orthorhombic Si2CN4 (Aea2), Ir(Si) | DFT-r2SCAN | d_min(Ir–C), q = -4: 1.96 angstrom | off-centre displacement of the Ir atom at charge -4: 1.08 angstrom